Simulation summary

compound, symmetry, system, theory, remark, magnetic moment per atom [Bohr magnetons per atom], experiment
FeMoPBi, P3m1, -, PBE, -, 0.3, -
tetragonal MnFePt2, "I-4m2, tetragonal", -1.5% axial strain along [001] at fixed cross-section, r2SCAN+rVV10, -, 0.1, -
TaCo3, P3m1, at 5 GPa, PBEsol, doubtful, 0.2, -
orthorhombic Ca2CoF6, "Cmce, orthorhombic", -, PBE+U, -, 0.3, -
orthorhombic MnCoNi2, "Pmmm, orthorhombic", uniaxially strained by +1.5% along [010], PBEsol, -, 1.5, -
tetragonal CuZnO2, "P-4m2, tetragonal", -, LDA, -, 0.2, -
tetragonal MnAu2, "I4/mmm, tetragonal", (001) in-plane biaxial strain of -3%, revPBE, -, 1.3, "unstrained MnAu2 (tetragonal, I4/mmm): saturation moment per atom 1.16 μB (in a saturating field, field-induced ferromagnetic state, extrapolated to infinite field and 0 K, magnetization)"
VAsCl, Amm2, -3% biaxial strain in the (100) plane, vdW-DF, -, 0.0, -
cubic Laves phase TaCo2, -, lattice fixed to that of ZrCo2, revTPSS, -, 0.3, -
rhombohedral Ca4MnO6, "R-3c, rhombohedral", -, r2SCAN, -, 0.0, -
tetragonal Na4CuNiF8, "I4/mcm, tetragonal", -, r2SCAN, -, 0.2, -
tetragonal PtPdNi2, "I4/mmm, tetragonal", lattice fixed to that of CoPdNi2, PBE, -, 0.5, -
tetragonal MnFe3, "P4/mmm, tetragonal", -, RPBE, -, 1.9, -
orthorhombic FePd2Pt, "Fmmm, orthorhombic", ferromagnetic configuration, LDA, -, 1.0, -
L12 FePt3, "Pm-3m, cubic", -, LDA, not the ground state, 1.0, "FePt3 (disordered fcc, Fm-3m): saturation moment per atom 1 μB (disordered by cold working, low temperature)"
tetragonal RuMnGa2, "P4/mmm, tetragonal", under an applied pressure of 6 GPa, LDA, doubtful, 0.5, -